According to r2SCAN+U, Fe2NbV3(PO4)6 [P1] has a stiffness matrix element C$_{11}$ of 221 GPa, a stiffness matrix element C$_{12}$ of 97.2 GPa, a stiffness matrix element C$_{13}$ of 103 GPa, a stiffness matrix element C$_{22}$ of 209 GPa, a stiffness matrix element C$_{23}$ of 105 GPa and a stiffness matrix element C$_{33}$ of 216 GPa. At the r2SCAN meta-GGA level, orthorhombic NiRu$_2$Ga$_3$ [#65] shows a stiffness matrix element C$_{44}$ of 100 GPa, a stiffness matrix element C$_{55}$ of 121 GPa and a stiffness matrix element C$_{66}$ of 94.9 GPa. At the r2SCAN meta-GGA level, Ga2IrRhSr [P4/nmm] shows a stiffness matrix element C$_{11}$ of 169 GPa, a stiffness matrix element C$_{12}$ of 77.0 GPa, a stiffness matrix element C$_{13}$ of 98.7 GPa, a stiffness matrix element C$_{33}$ of 160 GPa, a stiffness matrix element C$_{44}$ of 39.2 GPa and a stiffness matrix element C$_{66}$ of 39.5 GPa. According to r2SCAN meta-GGA, monoclinic ScGaAl$_2$S$_6$ [#15] has a stiffness matrix element C$_{46}$ of 8.9 GPa.